Sn₂NbS₄Se₂ (space group #12), freestanding sheet, 3 layers by HISS (remark: doubtful) -> work function 5.7 eV
PdLa₃, (100)-oriented film, about 7 Å thick by GGA-PBEsol -> work function 3.0 eV
V8Cr (space group I4/mmm), (101) surface, 5.6 Å film by HSE -> work function 3.7 eV
Rh₅Ge₃, (100)-oriented film, about 14 Å thick, with Au for the outermost Rh by r²SCAN -> work function 4.6 eV
Co₄Ir₅ (space group #139), (100) facet, 7.8 Å film by optB88-vdW (remark: not the ground state) -> work function 4.3 eV
D022 Al₃Nb, (100) facet, 3.8 Å film by GGA-PBEsol -> work function 4.2 eV
AlB₂ (space group #191), (101̄1) facet, 14.2 Å film by SCAN+rVV10 -> work function 4.4 eV
Zn₄IrY₅ (space group #123), (110) facet, 9.9 Å film by LDA -> work function 3.0 eV